Calculated properties

Q: What does RPBE on rescaled r2SCAN geometries give for (100) cleavage through a layer of substitutional Pt on Ti sites in TiN in Fm-3m (2.79 Pt/nm² (1 per 4 in-plane primitive cells), charge-neutral cell, cleaved between planes 2.12 Å apart, Ti and N in the outermost layer of both faces) (remark: not checked against measurements)?
A: The change in rigid work of separation per Pt atom relative to the pure crystal is -1.43 eV, the ideal cleavage strength (rigid separation, estimated at the opening where the r2SCAN stress peaks) is 19.9 GPa and the relative change in cohesive strength vs. the pure crystal (estimated at the r2SCAN peak-stress separation) is -26.2 %.